Calculated properties

Ir6Ta7 in No. 166, (10-11)-oriented surface, 4.5 Å thick film by r2SCAN -> surface energy per unit area 3.0 J/m²
SnAuAg in No. 216, (110)-oriented surface, 6.8 Å thick film by SevenNet-l3i5 (machine-learned potential) -> surface energy per unit area 0.5 J/m²
Co2La in No. 191, (11-20)-oriented surface, 5.8 Å thick film by r2SCAN -> surface energy per unit area 1.4 J/m²
ullmannite-type BiIrTe, (001)-oriented surface, 9.8 Å thick film by r2SCAN -> surface energy per unit area 0.9 J/m²